[r²SCAN] ceria (CeO2) [Fm-3m], Ti on Ce's site (remark: this charge state isn't settled): shortest Ti–O separation, defect charge +4 = 1.90 Å, Δr(Ti) from the lattice site, q = +4 = 0.72 Å